First-principles data

Within PET-OMAD-S (machine-learned potential), MgSiSb2 (space group Pna21) is found to have a volume of 30 Å³/atom.